{"compound": "Mn₂NiSi", "space_group": "F4̄3m", "method": "r2SCAN meta-GGA", "Drude plasma energy ħΩ_p [eV]": 3.67, "root mean square (RMS) electron velocity on the Fermi surface [×10⁵ m/s]": 3.14, "ρλ [×10⁻¹⁶ Ω m²]": 12.8, "transport spin polarization [%]": -11}
{"compound": "LiEuAs", "space_group": "Pnma", "method": "r2SCAN meta-GGA", "Drude plasma energy ħΩ_p [eV]": 0.72, "root mean square (RMS) electron velocity on the Fermi surface [×10⁵ m/s]": 1.93, "ρλ [×10⁻¹⁶ Ω m²]": 200, "ωp,min [eV]": 0.65, "maximum Drude plasma frequency [eV]": 0.79, "ρλ along the most favorable axis [×10⁻¹⁶ Ω m²]": 174}
{"compound": "Ti₁₁Ni₄Ga₉", "space_group": "Cmmm", "method": "r2SCAN meta-GGA", "Drude plasma energy ħΩ_p [eV]": 2.09, "root mean square (RMS) electron velocity on the Fermi surface [×10⁵ m/s]": 2.32, "ρλ [×10⁻¹⁶ Ω m²]": 29.2, "ωp,min [eV]": 1.29, "maximum Drude plasma frequency [eV]": 3.04, "ρλ along the most favorable axis [×10⁻¹⁶ Ω m²]": 15.3}
{"compound": "LaY₄Bi₅", "space_group": "Immm", "method": "r2SCAN+rVV10", "Drude plasma energy ħΩ_p [eV]": 1.92, "root mean square (RMS) electron velocity on the Fermi surface [×10⁵ m/s]": 6.41, "ρλ [×10⁻¹⁶ Ω m²]": 86.8, "ωp,min [eV]": 1.92, "maximum Drude plasma frequency [eV]": 1.93, "ρλ along the most favorable axis [×10⁻¹⁶ Ω m²]": 86.7}
{"compound": "Ag13Au3", "space_group": "Amm2", "method": "r2SCAN meta-GGA", "Drude plasma energy ħΩ_p [eV]": 7.90, "root mean square (RMS) electron velocity on the Fermi surface [×10⁵ m/s]": 12.7, "ρλ [×10⁻¹⁶ Ω m²]": 10.3, "ωp,min [eV]": 7.64, "maximum Drude plasma frequency [eV]": 8.09, "ρλ along the most favorable axis [×10⁻¹⁶ Ω m²]": 9.87}
{"compound": "Mg2IrZn", "space_group": "Pmmn", "method": "r2SCAN meta-GGA", "Drude plasma energy ħΩ_p [eV]": 5.14, "root mean square (RMS) electron velocity on the Fermi surface [×10⁵ m/s]": 6.59, "ρλ [×10⁻¹⁶ Ω m²]": 13.2, "ωp,min [eV]": 4.53, "maximum Drude plasma frequency [eV]": 6.09, "ρλ along the most favorable axis [×10⁻¹⁶ Ω m²]": 9.71}
{"compound": "Sc₂Ru₄Ga₃", "space_group": "C2/m", "method": "r2SCAN meta-GGA", "Drude plasma energy ħΩ_p [eV]": 2.68, "root mean square (RMS) electron velocity on the Fermi surface [×10⁵ m/s]": 3.49, "ρλ [×10⁻¹⁶ Ω m²]": 25.3, "ωp,min [eV]": 2.18, "maximum Drude plasma frequency [eV]": 3.17, "ρλ along the most favorable axis [×10⁻¹⁶ Ω m²]": 18.8}
{"compound": "TiB", "space_group": "Cmcm", "method": "r2SCAN meta-GGA", "Drude plasma energy ħΩ_p [eV]": 4.73, "root mean square (RMS) electron velocity on the Fermi surface [×10⁵ m/s]": 4.42, "ρλ [×10⁻¹⁶ Ω m²]": 9.96, "ωp,min [eV]": 3.40, "maximum Drude plasma frequency [eV]": 6.37, "ρλ along the most favorable axis [×10⁻¹⁶ Ω m²]": 5.48}
{"compound": "Ti₆RhAu", "space_group": "Pm3̄", "method": "r2SCAN meta-GGA", "Drude plasma energy ħΩ_p [eV]": 3.03, "root mean square (RMS) electron velocity on the Fermi surface [×10⁵ m/s]": 2.62, "ρλ [×10⁻¹⁶ Ω m²]": 14.9, "transport spin polarization [%]": 16}
{"compound": "Ca3Au7Si4", "space_group": "Imm2", "method": "r2SCAN meta-GGA", "Drude plasma energy ħΩ_p [eV]": 3.88, "root mean square (RMS) electron velocity on the Fermi surface [×10⁵ m/s]": 5.72, "ρλ [×10⁻¹⁶ Ω m²]": 21.8, "ωp,min [eV]": 2.90, "maximum Drude plasma frequency [eV]": 5.03, "ρλ along the most favorable axis [×10⁻¹⁶ Ω m²]": 13.2}
{"compound": "Fe2Ni9Rh", "space_group": "P4/mmm", "method": "r2SCAN meta-GGA", "Drude plasma energy ħΩ_p [eV]": 5.79, "root mean square (RMS) electron velocity on the Fermi surface [×10⁵ m/s]": 4.02, "ρλ [×10⁻¹⁶ Ω m²]": 8.52, "ωp,min [eV]": 5.64, "maximum Drude plasma frequency [eV]": 5.86, "ρλ along the most favorable axis [×10⁻¹⁶ Ω m²]": 7.91}
{"compound": "La₂AuAl₃", "space_group": "P6₃/mmc", "method": "r2SCAN meta-GGA", "Drude plasma energy ħΩ_p [eV]": 3.41, "root mean square (RMS) electron velocity on the Fermi surface [×10⁵ m/s]": 5.06, "ρλ [×10⁻¹⁶ Ω m²]": 22.7, "ωp,min [eV]": 2.90, "maximum Drude plasma frequency [eV]": 4.24, "ρλ along the most favorable axis [×10⁻¹⁶ Ω m²]": 15.3}
{"compound": "Sr₂AgIn₆", "space_group": "P3̄m1", "method": "r2SCAN meta-GGA", "Drude plasma energy ħΩ_p [eV]": 4.90, "root mean square (RMS) electron velocity on the Fermi surface [×10⁵ m/s]": 7.49, "ρλ [×10⁻¹⁶ Ω m²]": 15.9, "ωp,min [eV]": 4.19, "maximum Drude plasma frequency [eV]": 5.21, "ρλ along the most favorable axis [×10⁻¹⁶ Ω m²]": 14.5}
{"compound": "IrAlSi", "space_group": "Pmn2₁", "method": "r2SCAN meta-GGA", "Drude plasma energy ħΩ_p [eV]": 4.04, "root mean square (RMS) electron velocity on the Fermi surface [×10⁵ m/s]": 5.51, "ρλ [×10⁻¹⁶ Ω m²]": 18.0, "ωp,min [eV]": 3.28, "maximum Drude plasma frequency [eV]": 5.21, "ρλ along the most favorable axis [×10⁻¹⁶ Ω m²]": 11.7}
{"compound": "Mg14NiSn", "space_group": "P-6m2", "method": "r2SCAN meta-GGA", "Drude plasma energy ħΩ_p [eV]": 4.45, "root mean square (RMS) electron velocity on the Fermi surface [×10⁵ m/s]": 7.10, "ρλ [×10⁻¹⁶ Ω m²]": 18.5, "ωp,min [eV]": 4.37, "maximum Drude plasma frequency [eV]": 4.62, "ρλ along the most favorable axis [×10⁻¹⁶ Ω m²]": 16.8}
{"compound": "AuTi₅N₄", "space_group": "R3̄m", "method": "r2SCAN meta-GGA", "Drude plasma energy ħΩ_p [eV]": 3.85, "root mean square (RMS) electron velocity on the Fermi surface [×10⁵ m/s]": 3.10, "ρλ [×10⁻¹⁶ Ω m²]": 11.9, "ωp,min [eV]": 2.73, "maximum Drude plasma frequency [eV]": 4.30, "ρλ along the most favorable axis [×10⁻¹⁶ Ω m²]": 9.58}
{"compound": "ZrIr₂Zn", "space_group": "P4/mmm", "method": "r2SCAN meta-GGA", "Drude plasma energy ħΩ_p [eV]": 4.03, "root mean square (RMS) electron velocity on the Fermi surface [×10⁵ m/s]": 6.65, "ρλ [×10⁻¹⁶ Ω m²]": 21.7, "ωp,min [eV]": 3.82, "maximum Drude plasma frequency [eV]": 4.43, "ρλ along the most favorable axis [×10⁻¹⁶ Ω m²]": 17.4}
{"compound": "ZrAg5", "space_group": "C2/m", "method": "r2SCAN meta-GGA", "Drude plasma energy ħΩ_p [eV]": 4.95, "root mean square (RMS) electron velocity on the Fermi surface [×10⁵ m/s]": 6.02, "ρλ [×10⁻¹⁶ Ω m²]": 13.0, "ωp,min [eV]": 3.89, "maximum Drude plasma frequency [eV]": 6.23, "ρλ along the most favorable axis [×10⁻¹⁶ Ω m²]": 8.57}
{"compound": "MgRhZn", "space_group": "Amm2", "method": "r2SCAN meta-GGA", "Drude plasma energy ħΩ_p [eV]": 4.89, "root mean square (RMS) electron velocity on the Fermi surface [×10⁵ m/s]": 7.50, "ρλ [×10⁻¹⁶ Ω m²]": 16.1, "ωp,min [eV]": 3.96, "maximum Drude plasma frequency [eV]": 6.09, "ρλ along the most favorable axis [×10⁻¹⁶ Ω m²]": 10.5}
{"compound": "Rh5GaAl2", "space_group": "Pbam", "method": "r2SCAN meta-GGA", "Drude plasma energy ħΩ_p [eV]": 2.82, "root mean square (RMS) electron velocity on the Fermi surface [×10⁵ m/s]": 2.68, "ρλ [×10⁻¹⁶ Ω m²]": 17.9, "ωp,min [eV]": 2.21, "maximum Drude plasma frequency [eV]": 3.31, "ρλ along the most favorable axis [×10⁻¹⁶ Ω m²]": 13.6}
{"compound": "SnTaSe₂", "space_group": "C2", "method": "r2SCAN meta-GGA", "Drude plasma energy ħΩ_p [eV]": 3.63, "root mean square (RMS) electron velocity on the Fermi surface [×10⁵ m/s]": 5.84, "ρλ [×10⁻¹⁶ Ω m²]": 24.0, "ωp,min [eV]": 2.47, "maximum Drude plasma frequency [eV]": 4.31, "ρλ along the most favorable axis [×10⁻¹⁶ Ω m²]": 16.9}
{"compound": "Sc2Rh4ZnAl", "space_group": "P4/mmm", "method": "r2SCAN meta-GGA", "Drude plasma energy ħΩ_p [eV]": 4.61, "root mean square (RMS) electron velocity on the Fermi surface [×10⁵ m/s]": 6.19, "ρλ [×10⁻¹⁶ Ω m²]": 14.9, "ωp,min [eV]": 4.59, "maximum Drude plasma frequency [eV]": 4.66, "ρλ along the most favorable axis [×10⁻¹⁶ Ω m²]": 14.5}
{"compound": "Ni₃AuN", "space_group": "Cmmm", "method": "r2SCAN meta-GGA", "Drude plasma energy ħΩ_p [eV]": 2.79, "root mean square (RMS) electron velocity on the Fermi surface [×10⁵ m/s]": 2.22, "ρλ [×10⁻¹⁶ Ω m²]": 15.1, "ωp,min [eV]": 2.29, "maximum Drude plasma frequency [eV]": 3.56, "ρλ along the most favorable axis [×10⁻¹⁶ Ω m²]": 9.65}
{"compound": "Ca₂InGa₆", "space_group": "P3̄m1", "method": "r2SCAN meta-GGA", "Drude plasma energy ħΩ_p [eV]": 5.13, "root mean square (RMS) electron velocity on the Fermi surface [×10⁵ m/s]": 7.87, "ρλ [×10⁻¹⁶ Ω m²]": 15.5, "ωp,min [eV]": 3.67, "maximum Drude plasma frequency [eV]": 5.72, "ρλ along the most favorable axis [×10⁻¹⁶ Ω m²]": 12.9}
{"compound": "Ba₂RuO₅", "space_group": "P4/mmm", "method": "r2SCAN meta-GGA", "Drude plasma energy ħΩ_p [eV]": 0.48, "root mean square (RMS) electron velocity on the Fermi surface [×10⁵ m/s]": 1.20, "ρλ [×10⁻¹⁶ Ω m²]": 274, "ωp,min [eV]": 0.48, "maximum Drude plasma frequency [eV]": 0.49, "ρλ along the most favorable axis [×10⁻¹⁶ Ω m²]": 257}
{"compound": "Mg₂Pd₄Ag₃", "space_group": "C2/m", "method": "r2SCAN meta-GGA", "Drude plasma energy ħΩ_p [eV]": 5.79, "root mean square (RMS) electron velocity on the Fermi surface [×10⁵ m/s]": 8.68, "ρλ [×10⁻¹⁶ Ω m²]": 13.6, "ωp,min [eV]": 5.09, "maximum Drude plasma frequency [eV]": 6.54, "ρλ along the most favorable axis [×10⁻¹⁶ Ω m²]": 11.3}
{"compound": "Sr₂Au₄Al₃Ge", "space_group": "P4̄m2", "method": "r2SCAN meta-GGA", "Drude plasma energy ħΩ_p [eV]": 4.70, "root mean square (RMS) electron velocity on the Fermi surface [×10⁵ m/s]": 7.11, "ρλ [×10⁻¹⁶ Ω m²]": 16.4, "ωp,min [eV]": 1.83, "maximum Drude plasma frequency [eV]": 5.61, "ρλ along the most favorable axis [×10⁻¹⁶ Ω m²]": 11.6}
{"compound": "La₃AuTe₂", "space_group": "C2/m", "method": "r2SCAN+rVV10", "Drude plasma energy ħΩ_p [eV]": 1.79, "root mean square (RMS) electron velocity on the Fermi surface [×10⁵ m/s]": 2.10, "ρλ [×10⁻¹⁶ Ω m²]": 34.6, "ωp,min [eV]": 1.36, "maximum Drude plasma frequency [eV]": 2.04, "ρλ along the most favorable axis [×10⁻¹⁶ Ω m²]": 27.3}
{"compound": "LaIrZn₂Al", "space_group": "Imm2", "method": "r2SCAN meta-GGA", "Drude plasma energy ħΩ_p [eV]": 4.83, "root mean square (RMS) electron velocity on the Fermi surface [×10⁵ m/s]": 5.73, "ρλ [×10⁻¹⁶ Ω m²]": 12.9, "ωp,min [eV]": 3.29, "maximum Drude plasma frequency [eV]": 5.81, "ρλ along the most favorable axis [×10⁻¹⁶ Ω m²]": 9.55}
{"compound": "Sr₄Mo₃O₁₀", "space_group": "Immm", "method": "r2SCAN+U", "Drude plasma energy ħΩ_p [eV]": 2.74, "root mean square (RMS) electron velocity on the Fermi surface [×10⁵ m/s]": 5.77, "ρλ [×10⁻¹⁶ Ω m²]": 37.9, "ωp,min [eV]": 0.11, "maximum Drude plasma frequency [eV]": 4.74, "ρλ along the most favorable axis [×10⁻¹⁶ Ω m²]": 12.6}
{"compound": "NbW₂Mo", "space_group": "Fm3̄m", "method": "r2SCAN meta-GGA", "Drude plasma energy ħΩ_p [eV]": 7.16, "root mean square (RMS) electron velocity on the Fermi surface [×10⁵ m/s]": 8.50, "ρλ [×10⁻¹⁶ Ω m²]": 9.15}
{"compound": "LaFeCoC₂", "space_group": "I4̄m2", "method": "r2SCAN meta-GGA", "Drude plasma energy ħΩ_p [eV]": 3.82, "root mean square (RMS) electron velocity on the Fermi surface [×10⁵ m/s]": 4.24, "ρλ [×10⁻¹⁶ Ω m²]": 15.1, "ωp,min [eV]": 3.69, "maximum Drude plasma frequency [eV]": 4.06, "ρλ along the most favorable axis [×10⁻¹⁶ Ω m²]": 12.1}